- PtPdGe2 [Pmn21], neutral Pd vacancy, 32-atom cell, from the pure elements: DFT-PBE E_f 1.26 eV
- Ti2Cl3Br3 [R3]: PBE+D3(BJ) enthalpy of formation -1.57 eV per atom
- CrZnTe2(11-20) [R-3m], 5.9 Å slab: DFT-PBEsol (remark: not the ground state) net magnetization 0.96 μB/atom
- Si2CGe [P3m1], B at the C position (B_C) (site 2 of 2), 25% B substitution: DFT (LDA) density of states within about 0.4 eV of the Fermi energy 0.158 states/eV per atom